First-principles data

amorphous HfO2 and amorphous SiO2 between TiN(001) electrodes with 1.7 more O per nm², Ti atom (bonded to 1 H at 1.76 Å and 6 N at 2.12 to 2.20 Å; bonded to the added H; 4.2 Å into the electrode from the electrode's outer plane against the amorphous HfO2) at interstitial H (3.2 Å into the electrode from the electrode's outer plane against the amorphous HfO2) in a stack by LAK ΔSCF on r2SCAN geometries (remark: atoms' shifts narrowly missed their lab check; one small model of the interface; the stack has a lower, rebuilt form) => ΔBE (Ti 2p, same atom, with defect minus without) -0.03 eV
2H-MoS2, selenium incorporated on the sulfur sublattice adjacent to titanium incorporated on the molybdenum sublattice (SeS–TiMo), 2H polytype, at the measured lattice, charge -2, atom: Ti with 5 S at 2.40 Å and 1 Se at 2.52 Å, part of the defect by r2SCAN ΔSCF (remark: such values missed their lab check, which had only other elements) => Ti 2p binding energy minus that of titanium substituting for molybdenum in charge state -2 -0.03 eV, initial-state contribution to the Ti 2p core-level shift relative to substitutional Ti on the Mo site in charge state -2 -0.02 eV, final-state contribution to the Ti 2p core-level shift relative to Ti on the Mo site in charge state -2 -0.01 eV
c-In2O3, titanium incorporated on the indium sublattice adjacent to a native oxygen interstitial (Ti_In–O_i), charge +1, on the In site with 6 O at 2.13 to 2.23 Å, atom: Ti with 7 O at 1.97 to 2.15 Å, part of the defect by r2SCAN ΔSCF (remark: such values missed their lab check, which had only other elements) => Ti 2p binding energy minus that of titanium substituting for indium in charge state +1 -0.07 eV, initial-state contribution to the Ti 2p core-level shift relative to substitutional Ti on the In site in charge state +1 -0.04 eV, final-state contribution to the Ti 2p core-level shift relative to Ti on the In site in charge state +1 -0.03 eV
rutile TiO2 (P4_2/mnm), rhenium incorporated on the titanium sublattice (ReTi), charge +3, atom: Ti with 6 O at 1.88 to 2.10 Å, 3.7 Å from the defect by HSE06 ΔSCF on r2SCAN geometries (remark: such values missed their lab check, which had only other elements) => ΔEB(Ti 2p) relative to the perfect crystal -0.08 eV
baddeleyite-type HfO2, titanium incorporated on the hafnium sublattice adjacent to an interstitial nitrogen atom (Ti_Hf–N_i), charge -1, on the O site with 3 Hf at 2.04 to 2.14 Å, atom: Ti with 7 O at 1.94 to 2.50 Å and 1 N at 1.98 Å, part of the defect by HSE06 ΔSCF on r2SCAN geometries (remark: such values missed their lab check, which had only other elements) => Ti 2p binding energy minus that of titanium substituting for hafnium in charge state 0 -1.18 eV
4H-SiC (P63mc), P on Si's site next to Ti on Si's site, 4H polytype, charge +1, on the Si site with 4 C at 1.88 to 1.89 Å, atom: Ti with 4 C at 1.99 to 2.05 Å, part of the defect by r2SCAN ΔSCF (remark: such values missed their lab check, which had only other elements) => Ti 2p binding energy minus that of titanium substituting for silicon in charge state 0 0.47 eV, initial-state contribution to the Ti 2p core-level shift relative to substitutional Ti on the Si site in charge state 0 0.49 eV, final-state contribution to the Ti 2p core-level shift relative to Ti on the Si site in charge state 0 -0.02 eV
HfO2 (amorphous) contacted on both sides by Ti3AlC(001), Ti atom (bonded to 1 H at 1.96 Å, 2 C at 2.07 Å and 2 Al at 2.86 to 2.99 Å; bonded to the added H; 2.2 Å into the electrode from the electrode's other outer plane) at interstitial H (4.0 Å into the electrode from the electrode's outer plane) in a stack by LAK ΔSCF on r2SCAN geometries (remark: atoms' shifts narrowly missed their lab check; one small model of the interface; the stack's own moments are left out) => ΔBE (Ti 2p, same atom, with defect minus without) -0.05 eV
monoclinic ZrO2, germanium incorporated on the zirconium sublattice adjacent to titanium incorporated on the zirconium sublattice (GeZr–TiZr), charge -2, atom: Ti with 7 O at 1.85 to 2.37 Å, part of the defect by r2SCAN ΔSCF (remark: such values missed their lab check, which had only other elements; less sure, as charge may have moved towards the hole) => Ti 2p binding energy minus that of titanium substituting for zirconium in charge state 0 -1.10 eV, final-state contribution to the Ti 2p core-level shift relative to Ti on the Zr site in charge state 0 -0.46 eV
orthorhombic Hf0.5Zr0.5O2 slab between the (111) surfaces of two TiN electrodes, with a further 5.6 O atoms per square nanometre, Ti atom (bonded to 3 N at 2.03 to 2.08 Å, 1 O at 2.37 Å and 1 Si at 2.54 Å; bonded to the added Si; in the electrode's outer plane that the polarization points towards) at Si on Hf's site (2.0 Å into the orthorhombic Hf0.5Zr0.5O2 from the electrode's outer plane that the polarization points towards) in a stack by r2SCAN ΔSCF (remark: atoms' shifts narrowly missed their lab check; one small model of the interface; the oxide has a head-to-head domain wall; includes a wider rearrangement of the stack; atoms move off their sites) => ΔBE (Ti 2p, same atom, with defect minus without) -0.49 eV
Mg1 O1 (Fm-3m), titanium incorporated on the magnesium sublattice adjacent to an interstitial hydrogen atom (Ti_Mg–H_i), charge +1, atom: Ti with 1 H at 1.56 Å and 6 O at 2.08 to 2.10 Å, part of the defect by r2SCAN ΔSCF (remark: such values missed their lab check, which had only other elements) => Ti 2p binding energy minus that of titanium substituting for magnesium in charge state +2 -1.91 eV, initial-state contribution to the Ti 2p core-level shift relative to substitutional Ti on the Mg site in charge state +2 -1.88 eV, final-state contribution to the Ti 2p core-level shift relative to Ti on the Mg site in charge state +2 -0.03 eV
TiN(001)/a-SiO2/TiN(001) (+1.7 O/nm²), Ti atom (bonded to 1 O at 1.84 Å and 5 N at 2.10 to 2.22 Å; bonded to the added O; in the electrode's outer plane) at interstitial O (1.8 Å into the amorphous SiO2 from the electrode's outer plane) in a stack by LAK ΔSCF on r2SCAN geometries (remark: atoms' shifts narrowly missed their lab check; one small model of the interface) => ΔBE (Ti 2p, same atom, with defect minus without) 0.63 eV
TiN(001)/m-HfO2(010)/TiN(001) stack with 7.5 extra O atoms per nm², Ti atom (bonded to 5 N at 2.00 to 2.17 Å; 2.2 Å from the defect's centre; 4.5 Å into the electrode from the electrode's outer plane) at an N vacancy (4.4 Å into the electrode from the electrode's outer plane) in a stack by PBEsol ΔSCF on r2SCAN geometries (remark: atoms' shifts narrowly missed their lab check; one small model of the interface) => ΔBE (Ti 2p, same atom, with defect minus without) -0.21 eV, Ti 2p ΔBE, initial-state part (with defect minus without, same atom) -0.27 eV, core-hole screening contribution to the Ti 2p shift with respect to the same atom in the absence of the defect 0.06 eV
β-Si3N4, aluminum incorporated on the silicon sublattice adjacent to titanium incorporated on the silicon sublattice (AlSi–TiSi), charge -1, atom: Ti with 4 N at 1.83 to 1.90 Å, part of the defect by PBEsol ΔSCF on r2SCAN geometries (remark: such values missed their lab check, which had only other elements) => Ti 2p binding energy minus that of titanium substituting for silicon in charge state 0 -0.66 eV